DFT results

amorphous InGaZnO4 with 6.9 OH per nm², reaction O-H* + Ta(NtBu)(NEt2)3 → O-Ta(NtBu)(NEt2)2* + HNEt2 (first ligand exchange), 1.16 nm² cell
functional: transition-state theory on HSE06-D3(BJ)//r²SCAN+rVV10
remark: r2SCAN+rVV10 missed its lab check on barriers; crowded by its periodic images; one patch of a glass that a learned potential made
log10 k (s⁻¹) for barrier crossing from the adsorbed state, 100 °C: 8.5
log10 k (s⁻¹) for barrier crossing from the adsorbed state, 200 °C: 9.2
log10 k (s⁻¹) for barrier crossing from the adsorbed state, 300 °C: 9.6
log10 k (s⁻¹) for barrier crossing from the adsorbed state, 400 °C: 9.9

α-quartz SiO2, V_Si–V_O, charge +1, spin 1/2, about C1 symmetry, nucleus: Si with 4 O at 1.60 to 1.64 Å, 4.33 Å from the atom with the most spin
functional: DD-PBE0 on HSE06 geometries
remark: this charge is never the stable one
net spin within the atom's Voronoi cell: 0.000 electrons